r2SCAN+U+rVV10 gives the (100) surface of CuGeO3 [P21/m] an ionization potential of 7.29 eV. DFT-HSE06 gives hexagonal Ru2DyBa3O9 [No. 194] (remark: 4f levels left out) a computed minimum direct energy gap of 1.70 eV. DFT-r2SCAN predicts that tetragonal Re8Ca7O32 [No. 81] has a total magnetic moment per atom of 0.00 μ_B/atom. r2SCAN+rVV10 predicts that orthorhombic MgCsH3 has a crystal elongation from the Wulff construction of 1.07, a degree of flatness of the equilibrium particle shape of 1.08, an area fraction of the dominant facet family in the Wulff shape of 21 %, an average surface energy of the equilibrium crystal shape of 0.40 J m⁻², an E_f of a 5 nm nanoparticle of -0.310 eV/atom and a Wadell sphericity of the Wulff polyhedron of 0.94. DFT-r2SCAN predicts that tetragonal Ti2PbBaO6 [No. 107] has a V/N of 13.0 Å^3/atom. DFT-r2SCAN gives orthorhombic AlMoSiH [No. 62] a ΔEf of -0.18 eV/atom. the study of doping limits (r2SCAN, against HSE06's band edges) predicts that triclinic Zn7Cd5Se8S4 [No. 1] has a Fermi-level limit for hole doping, measured upward from the top of the valence band of -0.36 eV, an EC − EF at the n-type doping limit of -0.40 eV and a max(n-type doping limit below CBM, p-type doping limit above VBM) of -0.36 eV. r2SCAN+U gives monoclinic Ti2PbO6 [No. 12] a computed minimum direct energy gap of 1.60 eV. DFT-HSE06 gives monoclinic AlMgLaLiN3 [No. 12] a bandgap calculated with spin–orbit coupling (SOC) of 2.91 eV and an energy above the lowest-energy combination of other phases of 85 meV per atom. DFT-r2SCAN predicts that the (3-2-12) surface of Ca6SnTe7F42 [R3] (remark: perhaps lowered by a distortion) has an E_surf of 0.20 J m⁻². DFT-HSE06 predicts that cubic Bi4Ge3O12 [No. 220] has a computed minimum direct energy gap of 5.01 eV. Experiment gives it a band gap of 4.1 eV (eulytite, 298 K, approximate). r2SCAN+rVV10 predicts that the (110) orthorhombic ordered InSb0.25As0.75 surface [No. 63] has an E_surf of 0.42 J m⁻².